Simulation summary

According to LAK on r2SCAN geometries, an In atom (bonded to 5 O; 3.68 Å from the defect) at interstitial H (charge +1; as a hydroxyl; nearest metals Zn at 2.4 Å, In at 2.6 Å, In at 2.7 Å, In at 2.8 Å and Zn at 2.8 Å) in amorphous In-Zn oxide (In:Zn = 5:1) (remark: such values missed their lab check, which had only other elements; a learned potential made the glass) has a quadrupole coupling C_Q of ¹¹⁵In of 210 MHz. At the r2SCAN meta-GGA level, Li_Zn at the S core of the 30° Shockley partial dislocation in ZnS in F-43m, cubic (Burgers vector 1/6⟨112⟩, line along ⟨110⟩, glide plane (111), core structure: glide set, unreconstructed, one defect per 15.2 Å of line) (remark: this method missed its lab check in Si; only the best place tried, as it's hardly bound or is repelled; the clean core has a lower form, which was corrected for; includes the potential of a charged line, which depends on the cell) shows a binding energy to the dislocation (positive if they attract, Fermi level at mid-gap, charge +1 at the core and -1 in the bulk) of -0.31 eV. According to HSE06 on r2SCAN geometries, an O atom (of a hydroxyl; neighbours Zn at 2.01 Å (which has 4 O), Zn at 2.07 Å (5 O), In at 2.48 Å (5 O); H at 0.978 Å; 0.98 Å from the defect) at interstitial H (charge -1; as a hydroxyl; nearest metals Zn at 2.4 Å, Zn at 2.5 Å, Zn at 2.8 Å, Zn at 2.8 Å and Zn at 2.8 Å) in amorphous In-Zn-O with In:Zn = 1:1 (remark: such values missed their lab check; a learned potential made the glass; it may ionize in a larger cell; metals trap two of the electrons, and in HSE06 such forms are almost never as stable as charge +1) has a quadrupole coupling C_Q of ¹⁷O of -5.54 MHz and a field-gradient asymmetry η of 0.15. At the PBEsol on HSE06 geometries level, Y substituting for Zr complexed with Nb substituting for Zr in monoclinic ZrO<sub>2</sub> (charge +1, spin 1/2, about C1 symmetry, nucleus: Y with 7 O at 2.18 to 2.36 Å, part of the defect, 2.36 Å from the atom with the most spin) shows a net spin on the atom (in its Voronoi cell) of -0.004 electrons. At the transition-state theory on r2SCAN+rVV10 level, the reaction Si-O + H2S → Si-SH + H-O of one molecule with one Si-O bond in OSG (SiCOH) with one methyl group per Si atom (modeled as Si<sub>22</sub>C<sub>22</sub>O<sub>33</sub>H<sub>66</sub>) (scission of a representative 1.63 Å bond, with 3 O and 1 C around the attacked silicon and 2 Si subtending 133° at the leaving oxygen) (remark: not checked against measurements; the glass is a bond-switching model; rough, as the saddle's unstable mode wasn't resolved; no tunnelling or back reaction) shows a log10 of the prefactor in s⁻¹ (including the zero-point term, 25 °C) of 11.6, a log10 of the rate constant in s⁻¹ (once the molecule is beside the bond, 400 °C) of -1.4, a log10 of the rate per bond in s⁻¹ (in equilibrium with the gas at 1 bar, 400 °C) of -9.2, a log10 of the prefactor in s⁻¹ (including the zero-point term, 400 °C) of 11.7, a log10 of the rate constant in s⁻¹ (once the molecule is beside the bond, 900 °C) of 4.2 and a log10 of the rate per bond in s⁻¹ (in equilibrium with the gas at 1 bar, 900 °C) of -3.2. According to HSE06 hybrid DFT, F on N's site with added H near the interface of Al2O3 on GaN(0001) (0.4 Å into the GaN from interface 1, the Ga face, (0001), of GaN against Al2O3) (remark: one site in one model) has a net spin moment (charge state +2) of 1 μB and a largest Hirshfeld spin of one atom, on Ga (charge state +2) of 0.39 μB. At the BEEF-vdW on rev-vdW-DF2 geometries level, an ordered monolayer of the thiol C2H6S (R-SH → RS* + ½ H2, R = ethyl) on bare Rh(111) substrate (remark: not checked against measurements; a small difference, which magnifies errors) shows a reaction energy per added molecule (on going from 4.02 to 4.60 per nm², negative if favourable) of -1.4 eV and a reaction energy per added molecule (on going from 4.60 to 5.36 per nm², negative if favourable) of -1.2 eV. At the r2SCAN meta-GGA level, vacancy-assisted Ag migration in TaB<sub>2</sub> in P6/mmm, hexagonal (Ta-site substitutional–vacancy pair, vacancy also on the Ta site) (remark: not checked against measurements; the ideal crystal is unstable in this method; an upper bound; activation energies built on it missed their lab check) shows a migration barrier (within the (001) plane) of 5.72 eV, a upper bound on the migration barrier (in all three dimensions) of 7.92 eV and a top of the highest hop in which the guest moves (above the lowest guest-vacancy pair) of 0.26 eV. According to r2SCAN meta-GGA, Nb on Ni's site in amorphous Ni60Nb40 (mean over sites) (remark: a learned potential made the glass) has a Bader charge of Nb of 0.51 e, a Bader volume of Nb of 15.2 Å³, a magnetic moment of Nb of 0 μB and a distance from Nb to its nearest atom of 2.46 Å. According to B2GP-PLYP-D3(BJ)//ωB97X-D3(BJ), the gas-phase dissociation CoCp(SMe2) → Co(SMe2) + Cp (remark: not checked against measurements; a ground state's spin is unsure) has a bond dissociation energy at 0 K of 4.23 eV. At the r2SCAN ΔSCF on r2SCAN+rVV10 geometries level, a V atom (in C6H14O3V; bonded to 3 O, and to Si of the surface) of the adsorbed product of the step Si-H* + VO(OiPr)3 → Si-VO(OiPr)2* + iPrOH on H-terminated Si(100)-(2×1) (one H per dimer atom) (adsorbed at a surface density of 0.85 × 10¹⁴ per cm²) (remark: its lab check passed, but had no case like this; its calibration, in a metal, may not carry over; the product may have lower forms; less sure, as electrons probably drifted into a level that the hole pulls down; less sure for a transition metal in a compound) shows a core-level V 2p3/2 binding energy (from the vacuum level of the adsorbate-free surface, calibrated to one measured line) of 520.23 eV. At the r2SCAN+rVV10 level, the ligand transfer F* + Ga(NMe2)3 → NMe2* + GaF(NMe2)2, which hands NMe2 to a top Si atom (originally bonded to 3 O and 1 F) on non-crystalline SiO<sub>2</sub> with 4.1 F atoms per square nanometre (lateral cell area of 1.45 nm²) (remark: not checked against measurements; one patch of a glass that a learned potential made; the surface is metastable, as it has a lower form) shows an adsorption energy before reaction (negative if bound) of -1.23 eV. According to RPBE//rev-vdW-DF2, the elementary step SiF(CH<sub>3</sub>)<sub>2</sub>* + * → SiFCH<sub>3</sub>* + CH<sub>3</sub>* on Pt(111) (remark: not checked against measurements) has a reaction energy (each species adsorbed separately) of -0.43 eV. At the ωB97X-D3(BJ) level, the gas-phase ligand exchange Sb(N(CH3)2)3 + Zn(C2H5)2 → Sb(N(CH3)2)2(C2H5) + Zn(N(CH3)2)(C2H5) shows an activation entropy at 298 K and 1 bar (from separated reactants, singlet path) of -222.7 J/(mol K) and a zero-point contribution to the activation enthalpy (from separated reactants, singlet path) of 6.2 kJ/mol. At the LAK ΔSCF on r2SCAN geometries level, a Ga atom (neighbours O at 1.89, 1.91, 1.94, 1.94 and 2.19 Å; nearest metal Ga at 3.05 Å) in a-In–Ga–Zn–O with cation ratio In:Ga:Zn = 2:3:1 (defect-free, melt-quenched sample 5) (remark: not checked against measurements; a learned potential made the glass) shows a core-level Ga 2p binding-energy shift (relative to its element's mean in the defect-free film) of 0.31 eV. According to r2SCAN on HSE06 geometries, a Si antisite on the Hf site complexed with P substituting for Si in hafnon (HfSiO<sub>4</sub>) (charge 0, spin 1/2, about C1 symmetry, nucleus: O with 1 Si at 1.62 Å and 1 Hf at 2.18 Å, 2.3 Å from the atom with the most spin) has a quadrupole coupling eQVzz/h of ¹⁷O of 3.19 MHz and a net spin on the atom (in its Voronoi cell) of 0.071 electrons.